{"compound": "PaOI3", "space_group": "Cmcm", "system": "(010) surface", "method": "r2SCAN+rVV10", "surface energy [J/m²]": 0.11}
{"compound": "Ag2NiSn3", "space_group": "P6_3/mmc", "system": "(21-30) surface plane, spin-paired calculation", "method": "r2SCAN+rVV10", "surface energy [J/m²]": 0.99}
{"compound": "Cu16Mg7PdS8Se24Si8", "space_group": "Cm", "system": "(001) surface plane", "method": "DFT (r2SCAN)", "surface energy [J/m²]": 0.46}
{"compound": "AsNb", "space_group": "I4_1md", "system": "(105) surface plane", "method": "DFT (r2SCAN)", "surface energy [J/m²]": 1.99}
{"compound": "Cu2MgSnTe4", "space_group": "I-42m", "system": "(001) surface", "method": "r2SCAN+rVV10", "remark": "may be polar", "surface energy [J/m²]": 0.88}
{"compound": "F2H6Li3O6Sb", "space_group": "R-3m", "system": "(10-11) surface plane", "method": "r2SCAN+rVV10", "surface energy [J/m²]": 0.60}
{"compound": "HgO14Pb3Ru4", "space_group": "R-3m", "system": "(10-14) surface plane", "method": "DFT (r2SCAN)", "surface energy [J/m²]": 1.07}
{"compound": "Cu2MnP2", "space_group": "P-3m1", "system": "(01-13) surface plane", "method": "DFT (r2SCAN)", "surface energy [J/m²]": 0.73}
{"compound": "Al2CHg3", "space_group": "P6_3/mmc", "system": "(10-14) surface plane", "method": "DFT (r2SCAN)", "remark": "perhaps lowered by a distortion", "surface energy [J/m²]": 0.60}
{"compound": "Au2Cu", "space_group": "I4/mmm", "system": "(105) surface plane", "method": "DFT (r2SCAN)", "surface energy [J/m²]": 1.04}
{"compound": "Cl6F6Hf3Se10W5", "space_group": "Amm2", "system": "(100) surface plane", "method": "r2SCAN+rVV10", "surface energy [J/m²]": 0.09}
{"compound": "CNTaZn", "space_group": "P3m1", "system": "(01-11) surface plane", "method": "DFT (r2SCAN)", "surface energy [J/m²]": 1.17}